When gaseous H2CN (name: methaniminyl radical) is calculated with binary-encounter-Bethe (BEB) theory on Hartree-Fock orbitals with an ωB97M-V threshold, the maximum total electron ionization cross section σ_max is 3.99 Å².
When one N atom replacing one O atom in a-InGaZnO4 at a reduced density of 5.24 g/cm³ (original O-site coordination: 1 Zn + 2 In at 2.00, 2.04 and 2.05 Å, respectively) is calculated with HISS (remark: a learned potential made the glass; not checked against measurements, and a related check on crystals missed; one site in one model), the charge-state transition level (+1/-1) under the CBM is 0.94 eV and the charge-state transition level (+1/-1) referenced to the VBM is 2.34 eV.
When gaseous MoO2I (name: iododioxomolybdenum) is calculated with binary-encounter-Bethe (BEB) theory on Hartree-Fock orbitals with an ωB97M-V threshold (remark: not checked against measurements; Hartree-Fock's electronic state may differ from DFT's), the 70 eV total electron ionisation (EI) cross-section is 10.9 Å², the 100 eV total electron ionisation (EI) cross-section is 10.7 Å², the 200 eV total electron ionisation (EI) cross-section is 8.58 Å², the 500 eV total electron ionisation (EI) cross-section is 5.13 Å² and the 1000 eV total electron ionisation (EI) cross-section is 3.14 Å².
We ran PBEsol ΔSCF on r2SCAN+rVV10 geometries on a C atom (bonded to 3 H and Al; C-Al 1.96 Å) of intact adsorbed AlMe2Cl on amorphous HfO2 bearing 6.7 OH groups per square nanometer (adsorbate coverage of 0.84 per nm²) (remark: its lab check passed, but had no case like this; one small patch, and a learned potential made the glass) and found that its E_B(C 1s) (adsorbate-free surface E_vac = 0, calibrated to one experimental line) is 287.58 eV.
When GaAs (space group F-43m) doped with 6.9×10²⁰ cm⁻³ C occupying 3.12% of the As sublattice (periodically repeated neutral dopants, lattice constants fixed at the undoped r2SCAN values, no SOC) is calculated with TASK on r2SCAN geometries (remark: not checked against measurements), the number of mobile holes per impurity atom is 1.
We ran r²SCAN on an O vacancy filled by one H in amorphous In-Ga-Zn oxide, In:Ga:Zn atomic ratio 3:1:1 (charge: 0, H–Zn bond: 1.73 Å, H–In bond: 1.98 Å, nearest O to H: 2.72 Å) (remark: a learned potential made the glass) and found that its QTAIM charge of H is -0.50 e.
When the breakup of the free Nb(SH)2⁻ ion into separated Nb(SH) and SH⁻ fragments is calculated with ωB97M-V//ωB97X-D3(BJ) (remark: not checked against measurements; a ground state's spin is unsure), the E_diss at 0 K is 2.86 eV.
When the gas-phase dissociative ionization e⁻ + Ta(SiMe3)F4 → Ta(SiMe3)F3 + F⁺ + 2 e⁻ is calculated with ωB97M-V//ωB97X-D3(BJ) (remark: not checked against measurements), the 0 K thermochemical threshold energy is 23.51 eV.
When gaseous Ir(NH2)3 (name: triamidoiridium) is calculated with binary-encounter-Bethe (BEB) theory on Hartree-Fock orbitals with an ωB97M-V threshold (remark: not checked against measurements; Hartree-Fock's electronic state may differ from DFT's), the 8 eV total electron ionisation (EI) cross-section is 0.0689 Å², the 10 eV total electron ionisation (EI) cross-section is 0.475 Å², the 12 eV total electron ionisation (EI) cross-section is 1.41 Å², the 15 eV total electron ionisation (EI) cross-section is 3.15 Å², the 20 eV total electron ionisation (EI) cross-section is 5.96 Å² and the 30 eV total electron ionisation (EI) cross-section is 10.1 Å².
We ran CCSD(T)//ωB97X-D3(BJ) on the gas-phase dissociative electron attachment e⁻ + SiH2(CO) → SiH2⁻ + CO (remark: not checked against measurements) and found that its 0 K thermochemical threshold energy is -0.14 eV.
When one V atom on a substrate-free 1H-WS2 single layer with an isolated S vacancy in the upper atomic plane of S (at the highest point of the minimum-energy path through the sheet) is calculated with r2SCAN+rVV10, the sheet deformation energy is 5.80 eV.
We ran RPBE on the Σ19 (331)[1-10] symmetric tilt grain boundary in fcc Au (remark: the same calculation in r2SCAN missed its lab check) and found that its γ_GB is 0.261 J m-2.
We ran r2SCAN+rVV10 on a theta-Al2O3 (001) slab model (space group C2/m, 6 cation layers, no substrate) (1 NH3 adsorbed per side per 34 Å², (2×1) surface unit cell, indices of the 11.8 × 2.9 × 5.6 Å bulk cell) (remark: the same calculation in HSE06 missed its lab check; sensitive to the arrangement of H; the k-mesh can miss a band edge) and found that its average bulk-referenced IP of the two surfaces is 7.03 eV.
When the reaction C2H5S* + H2 → C2H6S + H* at a full inhibitor layer of diethyl sulfide (bound by Et2S → C2H5S* + C2H5*; 2.6 per nm²) on clean molybdenum (110) surface (1.54 nm² of surface per supercell) is calculated with optB88-vdW//r2SCAN+rVV10 (remark: r2SCAN+rVV10 missed its lab check on layers' densities and losses; the reference surface relaxed to a lower form), the reaction energy from the separated reactants to the adsorbed products is 0.38 eV, the ΔE_rxn (separated reactants → separated products) is 1.83 eV and the ΔE_des (gaseous product) is 1.45 eV.
We ran r2SCAN on HSE06 geometries on nitrogen on the aluminum site (NAl) in AlN (charge +3, spin 1/2, about Cs symmetry, nucleus: N with 3 Al at 1.88 to 1.91 Å, with the most spin) and found that its C_Q(¹⁴N) is 5.67 MHz and its integrated spin magnetization in the atom's Voronoi volume is 0.818 electrons.
We ran scalar-relativistic r2SCAN on an isolated pair of neutral Sn and Sb atoms (lowest electronic state found, spin-unrestricted) and found that its expectation value of the total spin-squared operator S² at r = 1.4 Å is 0.76, its expectation value of the total spin-squared operator S² at r = 1.5 Å is 0.76, its expectation value of the total spin-squared operator S² at r = 1.6 Å is 0.76, its expectation value of the total spin-squared operator S² at r = 1.8 Å is 0.76, its expectation value of the total spin-squared operator S² at r = 2 Å is 0.76 and its expectation value of the total spin-squared operator S² at r = 2.2 Å is 0.76.
We ran HSE06 on r2SCAN geometries on an O atom (bonded to 2 In and 1 Ga at 1.83 to 2.15 Å) in amorphous In-Ga-Zn oxide (In:Ga:Zn = 1:1:4) (defect-free, quenched sample 2) (remark: such values missed their lab check; a learned potential made the glass) and found that its nuclear quadrupole coupling constant C_Q of ¹⁷O is 4.44 MHz.
We ran PBEsol + Landauer transport on fcc Cu Σ5 (210)[001] symmetric tilt grain boundary with Mg segregant (substituted for Cu, areal solute concentration 1.17 atoms/nm²) (remark: the same calculation in r2SCAN missed its lab check on pure metals' clean boundaries; may not be converged) and found that its segregation-induced change in GB specific resistance is 0.011 fΩ m², its area-normalized resistance is 0.150 fΩ m², its 1 − T̄ (T̄ = mean electron transmission probability) is 14.8 % and its Landauer–Büttiker conductance per unit area is 0.9875 ×10¹⁵ S/m².
When the gas-phase dissociation SiH2(iPr)⁺ → SiH2⁺ + iPr is calculated with ωB97M-V//ωB97X-D3(BJ) (remark: not checked against measurements), the E_diss at 0 K is 4.54 eV.
We ran r²SCAN on a defect pair of nitrogen at the carbon position and oxygen at the carbon position (NC–OC) in 4H-CSi (P6_3mc, #186) (4H polytype, charge +1, C1 symmetry, atom: the defect's O, with 3 Si as neighbours) and found that its highest local vibrational mode (LVM) frequency with only this atom allowed to move is 567 1/cm, its single-atom vibrational frequency along the axis of intermediate stiffness with all other atoms frozen is 543 1/cm and its single-atom vibrational frequency in the softest direction with all other atoms frozen is 333 1/cm.
We ran harmonic transition-state theory on RPBE//rev-vdW-DF2 on the reaction Al(C2H5)2(Cp)* → Al(C2H5)(Cp)* + C2H5* on Al-terminated θ-CuAl2(001) and found that its log10 of the fraction of gas-phase collisions with the surface that lead to reaction at 300 °C is -13.3.
We ran harmonic transition-state theory on RPBE//rev-vdW-DF2 on the reaction Mo(CH3C(CH2)(CH3)N)((CH3)3CN)* → Mo((CH3)3CN)* + CH3C(CH2)(CH3)N* on Mo/N-terminated β-Mo2N(001) (remark: the program warned about an electronic state) and found that its log10 of the forward rate constant in s⁻¹ at 200 °C is -4.9, its log10 of the forward rate constant in s⁻¹ at 300 °C is -1.7, its log10 of the forward rate constant in s⁻¹ at 400 °C is 0.5 and its log10 of the reverse rate constant in s⁻¹ at 300 °C, per site at unit coverages is 9.1.
When Si_Rh-V_Rh pair in orthorhombic Rh2Si (Pnma, #62) is calculated with r²SCAN (remark: this method missed its lab check on diffusion in compounds), the E_m (∥ a) is 1.40 eV, the E_a for diffusion ∥ a, including the formation energy, stoichiometric material at 300 °C is 5.22 eV, the activation energy for a-axis migration, measured from the lowest-lying metastable configuration on the path is 1.32 eV, the migration energy E_m (∥ b) is 1.08 eV, the Q_b (formation plus migration), stoichiometric composition at 300 °C is 4.90 eV and the migration barrier along the b axis relative to the lowest metastable state on the path is 1.00 eV.
We ran r²SCAN on sulfur at the oxygen position (SO) in cubic In2O3 (overall spin moment 0 μB when the defect charge is +4, 1 μB when it is +3, metastable arrangement when it is +4) (remark: the same atoms are lower as another defect; one charge is never the lowest (negative U); one vibration describes it poorly; one charge would lose its carrier to a band; from an extrapolated curve; such values missed their lab check) and found that its Huang–Rhys factor for lattice relaxation after the charge-state change +3 → +4, evaluated in charge state +4 is 70 and its Huang–Rhys factor for lattice relaxation after the charge-state change +4 → +3, evaluated in charge state +3 is 120.